compound & symmetry & method & remark & C11 [GPa] & C12 [GPa] & C13 [GPa] & C33 [GPa] & C44 [GPa] \\
\hline
CaHg2Sb2 & P-3m1, trigonal & PET-OMAD-S (machine-learned potential) & - & 69.49 & 39.97 & 26.67 & 53.72 & -1.07 \\
KBaSb & P4/nmm & PBEsol & doubtful: the cell is unstable against strain in DFT & 20.41 & 1.23 & 11.31 & 26.41 & -5.23 \\